DFT results

With r²SCAN+rVV10, we obtain for the reaction H(g) + H* → H2(g) (abstraction by a radical) at a surface P atom on H-covered InP(001)-2×2 (one H on each dimer, 1.39 nm² cell) (remark: this method missed its lab check on barriers; no saddle was found) an activation barrier (from the start of the path) of 0.00 eV and an overall barrier (largest rise from any state to a later one, desorption included) of 0.08 eV.

Calculations on gaseous SiH(NHtBu) (name: (tert-butylamido)hydridosilicon) with ωB97M-V//ωB97X-D3(BJ) yield a Si 3p share of the orbital emptied by vertical ionization of 50 %, a Si 3s share of the orbital emptied by vertical ionization of 28 %, a H 1s share of the orbital emptied by vertical ionization of 16 % and a root-mean-square radius of the orbital emptied by vertical ionization of 1.6 Å.

With HSE, we obtain for V_O–2H complex near the interface of a-Al2O3 on a-InGaZnO4 (5.1 Å into the amorphous Al2O3 from interface 2) (remark: one site in one model; includes a wider rearrangement of the stack; a lower structure may be missing; the passivant doesn't stay bonded at the defect; an unsure charge correction; not checked against measurements) a passivation reaction energy (negative if exothermic) exchanging atoms with H2 molecules (Fermi level at mid-gap of amorphous InGaZnO4) of -3.35 eV.

With rev-vdW-DF2, we obtain for bond cleavage in Ta(CH3O)(NH)* yielding Ta(CH3O)N* + H* on ε-TaN(10-11) terminated by N atoms (remark: this method missed its lab check) an activation barrier from the adsorbed reactant of 0.72 eV.